Formula & Case & Method & Remark & Transition-state energy relative to the gas-phase reactant [eV] \\
\hline
the reaction RuF5* → RuF4* + F* on Ru(0001) precovered with 4.9 C2H5 per nm² & 1.02 nm² cell & rev-vdW-DF2 & this method missed its lab check on clean surfaces' barriers; the layer has a lower arrangement that the search missed; the search may have missed a lower arrangement of the layer; any barrier to entering the layer is left out; further bonds break past the saddle & -4.15 \\